Task: estimate the r²SCAN result for orthorhombic B2Mo2Ni.
Answer: density of states within about 0.2 eV of the Fermi level 0.355 states/eV per atom, Drude plasma energy (mean over directions) 3.371 eV and resistivity times mean free path, ρλ (mean over directions) 17.19 10⁻¹⁶ Ω m²

Task: estimate the LAK result for rhombohedral In2NSb (space group R3m).
Answer: density of states within about 0.2 eV of the Fermi level 0.398 states/eV per atom

Q: What does PBEsol give for orthorhombic CNRu2W2 (space group Imm2)?
A: The density of states within about 0.2 eV of the Fermi level is 0.622 states/eV per atom, the Drude plasma energy (mean over directions) is 3.534 eV and the resistivity times mean free path, ρλ (mean over directions) is 13.92 10⁻¹⁶ Ω m².

Q: What does r²SCAN give for YScSi2 (space group Amm2)?
A: The density of states within about 0.2 eV of the Fermi level is 0.501 states/eV per atom and the mean Fermi velocity is 4.460 10⁵ m/s.

Q: What does LDA give for tetragonal Au3Ir (space group I4/mmm)?
A: The density of states within about 0.2 eV of the Fermi level is 1.110 states/eV per atom and the mean Fermi velocity is 2.565 10⁵ m/s.

Task: estimate the vdW-DF3-opt2 result for orthorhombic CTaV2 (space group Cmcm).
Answer: density of states within about 0.2 eV of the Fermi level 0.446 states/eV per atom

Q: What does WC give for rock-salt NSc (space group Fm-3m)?
A: The density of states within about 0.2 eV of the Fermi level is 0.029 states/eV per atom.

Task: estimate the BLYP result for tetragonal BC3Hf3 (space group P4/mmm).
Answer: density of states within about 0.2 eV of the Fermi level 0.189 states/eV per atom

Task: estimate the r²SCAN+rVV10 result for hexagonal GeMn2 (space group P6_3/mmc) ((0001)-plane biaxial strain: -1%).
Answer: density of states within about 0.2 eV of the Fermi level 0.432 states/eV per atom, spin polarisation near the Fermi level -5.65 %, largest spin moment on one atom 3.385 μB, energy relative to the unstrained cell 2.492 meV/atom and mean in-plane stress, positive in tension -3.361 GPa

Q: What does vdW-DF-cx give for orthorhombic Ni2TiZr (space group Amm2)?
A: The density of states within about 0.2 eV of the Fermi level is 0.755 states/eV per atom and the mean Fermi velocity is 2.475 10⁵ m/s.

Q: What does HSE06 give for CGe2Si7 (space group R3m)?
A: The density of states within about 0.2 eV of the Fermi level is 0.022 states/eV per atom.

Q: What does LDA give for cubic CdLaMgSc (space group F-43m) (-1% uniaxial strain parallel to [100])?
A: The density of states within about 0.2 eV of the Fermi level is 1.170 states/eV per atom, the mean Fermi velocity is 2.635 10⁵ m/s, the energy relative to the unstrained cell is 0.402 meV/atom and the uniaxial stress, positive in tension is -0.538 GPa.

Q: What does HSE06 give for hexagonal AuCu6Si (space group P-6m2) (remark: doubtful)?
A: The density of states within about 0.2 eV of the Fermi level is 0.249 states/eV per atom.

Q: What does BLYP give for tetragonal Sc2ZnZr (space group P4/mmm)?
A: The density of states within about 0.2 eV of the Fermi level is 1.131 states/eV per atom.

Task: estimate the r²SCAN result for tetragonal Bi4CdGe2Zn (space group I-4) ((001)-plane biaxial strain: -4.5%).
Answer: density of states within about 0.2 eV of the Fermi level 0.097 states/eV per atom, energy relative to the unstrained cell 23.53 meV/atom and mean in-plane stress, positive in tension -2.641 GPa

Task: estimate the HISS result for orthorhombic HfNNb (space group Cmmm).
Answer: density of states within about 0.2 eV of the Fermi level 0.395 states/eV per atom

Task: estimate the PBEsol result for cubic Fe2InRe (space group Fm-3m).
Answer: density of states within about 0.2 eV of the Fermi level 1.184 states/eV per atom, mean Fermi velocity 2.022 10⁵ m/s, spin polarisation near the Fermi level 27.81 %, shear modulus (Hill average) 47.02 GPa, Young's modulus (Hill average) 131.2 GPa and elastic constant C11 234.1 GPa

Task: estimate the PBEsol result for Au2Si (space group Cmcm).
Answer: density of states within about 0.2 eV of the Fermi level 0.237 states/eV per atom and energy relative to the Fm-3m structure 49.65 meV/atom

Q: What does LDA give for hexagonal CoIrV (space group P6_3/mmc)?
A: The density of states within about 0.2 eV of the Fermi level is 0.706 states/eV per atom.

Task: estimate the MGGAC result for Nb3Ru4Mo (space group P4/mmm).
Answer: density of states within about 0.2 eV of the Fermi level 1.208 states/eV per atom

Q: What does HSE06 give for SrSi2 (space group P4/nmm)?
A: The density of states within about 0.2 eV of the Fermi level is 0.502 states/eV per atom.

Task: estimate the r²SCAN result for tetragonal AgTi (space group P4/mmm).
Answer: density of states within about 0.2 eV of the Fermi level 1.269 states/eV per atom and mean Fermi velocity 3.771 10⁵ m/s

Q: What does LDA give for tetragonal As2BaCoRu (space group I-4m2)?
A: The density of states within about 0.2 eV of the Fermi level is 0.503 states/eV per atom.

Q: What does WC give for cubic CoPRh (space group F-43m)?
A: The density of states within about 0.2 eV of the Fermi level is 0.432 states/eV per atom and the mean Fermi velocity is 6.184 10⁵ m/s.

Task: estimate the HSE06 result for orthorhombic CoZnZr (space group Cmcm).
Answer: density of states within about 0.2 eV of the Fermi level 0.413 states/eV per atom

Task: estimate the LDA result for orthorhombic Ag4BaCaSi4 (space group Cmmm).
Answer: density of states within about 0.2 eV of the Fermi level 0.312 states/eV per atom

Q: What does HSE06 give for MoRu3 (space group P63/mmc)?
A: The density of states within about 0.2 eV of the Fermi level is 0.795 states/eV per atom.

Q: What does HSE06 give for rhombohedral As2ScY (space group R-3m) (in the unit cell of YScSb2)?
A: The density of states within about 0.2 eV of the Fermi level is 0.031 states/eV per atom.

Q: What does HISS give for ZrNiCuSi2 (space group I-4m2) (-2.4% uniaxial strain along [100])?
A: The density of states within about 0.2 eV of the Fermi level is 0.180 states/eV per atom, the energy relative to the unstrained cell is 5.419 meV/atom and the uniaxial stress, positive in tension is -5.176 GPa.

Q: What does r²SCAN-L give for Pd3Hg (space group I4/mmm)?
A: The density of states within about 0.2 eV of the Fermi level is 0.787 states/eV per atom and the mean Fermi velocity is 3.064 10⁵ m/s.

Q: What does r²SCAN give for tetragonal CoCu3Ti4 (space group P4mm)?
A: The density of states within about 0.2 eV of the Fermi level is 0.758 states/eV per atom.

Task: estimate the r²SCAN result for ZrCrAu8 (space group P4/m).
Answer: density of states within about 0.2 eV of the Fermi level 0.385 states/eV per atom and largest spin moment on one atom 3.861 μB